DFT results

Calculations on a (331) slab of Pd2Er2O7 pyrochlore with r²SCAN (remark: may be polar) yield a surface energy of 1.8 J m-2.

Calculations on a (012) slab of MoSc22LuSe24S24 (P1) with r²SCAN yield a surface energy of 0.5 J m-2.